First-principles data

IrO2 (P4_2/mnm), S trapped at a vacancy of Ir, S in 3-fold O coordination by r2SCAN -> shortest sulfur-oxygen distance 1.60 Å, S–vacancy distance (vacancy on the nearest ideal Ir site) 0.39 Å